Crystal & Symmetry & Case & Method & Remark & Surface energy [J/m2] \\
\hline
rhombohedral ordered PbSe0.5Te0.5(11-20) surface & R-3m, no. 166 & 4.4 Å slab & DFT-PBEsol & - & 0.26 \\
monoclinic YTaO4 (yttrium tantalate) & P2_1, no. 4 & (001) surface plane, 15.9 Å slab & DFT-PBEsol & - & 1.85 \\
orthorhombic Li2SiO3 (lithium metasilicate) & Cmc2_1, no. 36 & (110) surface plane, 4.7 Å slab & PET-MAD-S 1.6 (machine-learned potential) & - & 1.11 \\
AlTaO4 & C2/m & (001) surface, 12.3 Å film & MACE-MPA-0 (machine-learned potential) & - & 0.77 \\
WMo2C3 & P-6m2 & (11-20) surface, 7.2 Å film & PET-OMat-S (machine-learned potential) & - & 3.54 \\
trigonal ordered Hg0.5Zn0.5Se(11-20) surface & P3m1, no. 156 & 6.2 Å slab & PET-OMAD-S (machine-learned potential) & - & 0.23 \\
monoclinic IrTiSi2(001) surface & P2_1/m, no. 11 & 18.1 Å slab & DFT-r2SCAN & - & 1.87 \\
Ru2PSb & Pmn21 & (010) surface, 19.4 Å film & PW91 & doubtful: it includes the strain energy of another functional's geometry & 1.35 \\